a 6-atom Au cluster on bare Si(100), with buckled dimers (p(2×2)), lowest form found, unreacted with the surface
functional: HSE06+D3(BJ)//r²SCAN+rVV10
remark: the same calculation in r2SCAN+rVV10 missed its lab check; a larger cell may hold a lower, longer shape; rests on an intact structure that is metastable against reacting with the surface; the program warned about an electronic state
E$_{bind}$ per atom, free-atom reference (positive = stable): 3.56 eV
fragmentation energy into adsorbed clusters of 4 and 2 atoms: 0.91 eV